First-principles data

| crystal | symmetry | system | functional | result |
|---|---|---|---|---|
| hexagonal BaCuSb(10-12) | P63/mmc, #194 | terminated by CuSb over 2 Ba | r2SCAN+rVV10 | outward relaxation of surface Sb atoms relative to the slab center -0.08 Å; outward relaxation of surface Cu atoms relative to the slab center -0.38 Å |
| tetragonal Mg2S4SeZn3 | I-4m2, #119 | fluorine substitutional on sulfur (F_{S}), site 4f at 0 0.5 0.64, in the growth that favours it most | r2SCAN with HSE06 band edges | formation energy at the VBM for charge state +1 -0.73 eV; formation energy at the VBM for charge state 0 2.45 eV; formation energy at the VBM for charge state -1 4.87 eV |
| cubic CCr3Ga(1 1 0) | Pm-3m, #221 | terminated by half a plane of Cr over CrGaC | r²SCAN | magnetization integrated within the sphere around each topmost Cr atom 3.11 μ_B |
| cubic CRu3Sc | Pm-3m, #221 | - | r²SCAN | mean atomic volume 13.3 A^3/atom |